We ran r²SCAN+SOC on Rh8Zn5B4 (space group Cmmm) (remark: The undoped crystal's own electrons and holes change the coefficient by 10 μV/K or more up to 10²¹ per cm³ at 300 K, up to 10²¹ at 600 K and up to 10²¹ at 900 K, and the second set's often at heavier doping and lower temperature too. Those values hang on the overlap, and on giving electrons and holes the same relaxation time. r2SCAN can close a real gap) and found that its intrinsic Seebeck coefficient along the a axis at room temperature is -1 uV/K, its intrinsic Seebeck coefficient along the a axis at 600 K is -2 uV/K, its intrinsic Seebeck coefficient along the a axis at 900 K is -4 uV/K, its Sb (undoped, 300 K) is 0 uV/K, its Sb (undoped, 600 K) is -1 uV/K and its Sb (undoped, 900 K) is -6 uV/K. When LaPdSbO6 (space group P312) is calculated with r2SCAN meta-GGA, the u_rms,∥c(O, 298 K) is 0.091 angstrom and the rms displacement of O perpendicular to c at 298 K is 0.085 angstrom. We ran r²SCAN+SOC on holes in the valence band of Ca4Bi6O13 (space group Amm2) and found that its Seebeck coefficient S at T = 600 K and doping concentration 1e+18 cm⁻³ is 701 uV/K, its Seebeck coefficient S at T = 600 K and doping concentration 1e+19 cm⁻³ is 504 uV/K, its Seebeck coefficient S at T = 600 K and doping concentration 1e+20 cm⁻³ is 310 uV/K and its Seebeck coefficient S at T = 600 K and doping concentration 1e+21 cm⁻³ is 138 uV/K. When InAsS3 (space group Cmc21) is calculated with r²SCAN+rVV10 and r²SCAN, the strongest IR peak position is 139 cm-1, the maximum IR mode intensity is 932 km/mol, the total integrated IR intensity is 3007 km/mol and the ωLO,max is 357 cm-1. We ran r²SCAN+SOC on conduction electrons in TlBSe3 (space group Cc) (remark: The undoped crystal's own electrons and holes change the coefficient by 10 μV/K or more up to 10¹⁸ per cm³ at 900 K, and the second set's often at heavier doping and lower temperature too. Those values hang on the gap, and on giving electrons and holes the same relaxation time. r2SCAN usually makes a gap too narrow. HSE06 gives these bands a gap of 1.56 eV) and found that its maximum power factor divided by relaxation time at room temperature is 5.5 ×10¹⁰ W/(m K² s), its maximum power factor divided by relaxation time at 600 K is 16 ×10¹⁰ W/(m K² s) and its maximum power factor divided by relaxation time at 900 K is 26 ×10¹⁰ W/(m K² s). We ran r²SCAN+SOC on anti-Ruddlesden-Popper Sr4P2O (space group I4/mmm) and found that its σa/τ (undoped, 900 K) is 0.00074 ×10¹⁸ per Ω m s and its σc/τ (undoped, 900 K) is 0.00024 ×10¹⁸ per Ω m s. When conduction electrons in ordered ZnTe0.5S0.5 (space group P-4m2) is calculated with r²SCAN+SOC, the maximum power factor divided by relaxation time at room temperature is 1.6 ×10¹⁰ W/(m K² s), the maximum power factor divided by relaxation time at 600 K is 4.4 ×10¹⁰ W/(m K² s) and the maximum power factor divided by relaxation time at 900 K is 10 ×10¹⁰ W/(m K² s). We ran HSE06+SOC on conduction electrons in CaGa2TeO6 (space group C2/c) and found that its Seebeck coefficient S at room temperature and doping concentration 1e+18 cm⁻³ is -629 uV/K, its Seebeck coefficient S at room temperature and doping concentration 1e+19 cm⁻³ is -431 uV/K, its Seebeck coefficient S at room temperature and doping concentration 1e+20 cm⁻³ is -238 uV/K and its Seebeck coefficient S at room temperature and doping concentration 1e+21 cm⁻³ is -66 uV/K. We ran r²SCAN+U and HSE06 on AgCo(SeO4)2 (space group C2/m) and found that its static relative permittivity is 8.5. When LaIn(AsO4)2 (space group I-4) (at 300 K) is calculated with r2SCAN meta-GGA, the intragranular κ_lat along the a axis (grain size 100 nm) is 1.9 W/mK, the κL ∥ b (within one 100 nm grain) is 1.9 W/mK and the c-axis lattice thermal conductivity of a single 100 nm grain is 1.2 W/mK. When CaSn2S3 (space group P-3m1) is calculated with r2SCAN meta-GGA (remark: has imaginary modes; without LO-TO splitting), the highest Γ-point phonon frequency is 259 cm-1. When conduction electrons in TiNiGe (space group Pnma) is calculated with HSE06+SOC, the Seebeck coefficient S at T = 600 K and doping concentration 1e+18 cm⁻³ is -24 uV/K, the Seebeck coefficient S at T = 600 K and doping concentration 1e+19 cm⁻³ is -25 uV/K, the Seebeck coefficient S at T = 600 K and doping concentration 1e+20 cm⁻³ is -34 uV/K and the Seebeck coefficient S at T = 600 K and doping concentration 1e+21 cm⁻³ is -52 uV/K.